{"formula": "HfZrSe4", "sg": "P2/m", "xc": "r2SCAN+rVV10", "average of the 6 shortest interatomic distances from the Hf site [Å]": 2.668}
{"formula": "Pt2HfSe6", "sg": "C2/m", "xc": "r2SCAN+rVV10", "average of the 6 shortest interatomic distances from the Hf site [Å]": 2.663}